Calculated properties

Within HSE06, a phosphorus vacancy in InP (charge +2, spin 1/2, about C3v symmetry, nucleus: P with 4 In at 2.51 to 2.59 Å, 5.05 Å from the atom with the most spin, mean of 3 alike) (remark: this charge is never the stable one; the isotropic part lacks core polarization) is found to have an isotropic ³¹P hyperfine coupling a of 3.65 MHz and an axial ³¹P hyperfine coupling b (A∥ = a + 2b) of 5.27 MHz.
A phosphorus–gallium divacancy in GaP (charge +2, spin 1, about Cs symmetry, nucleus: P with 4 Ga at 2.36 to 2.38 Å, 6.61 Å from the atom with the most spin, mean of 2 alike) was studied in PBEsol on HSE06 geometries (remark: the isotropic part lacks core polarization; in a test radical the isotropic part was over 25% off the all-electron value), where its isotropic ³¹P hyperfine coupling a equals 11.0 MHz and its axial ³¹P hyperfine coupling b (A∥ = a + 2b) equals 8.48 MHz.
Within HSE06, a defect pair of silicon-site phosphorus and oxygen-site carbon in alpha-quartz O2Si [#154] (charge 0, spin 1/2, about C1 symmetry, nucleus: P with 3 O at 1.57 to 1.58 Å and 1 C at 1.64 Å, part of the defect, 1.64 Å from the atom with the most spin) (remark: the isotropic part lacks core polarization) is found to have an isotropic ³¹P hyperfine coupling a of -110 MHz and an axial ³¹P hyperfine coupling b (A∥ = a + 2b) of 14.5 MHz.